DFT-r2SCAN predicts that Ti7In2B12 (#187) has a formation enthalpy of -0.97 eV atom⁻¹.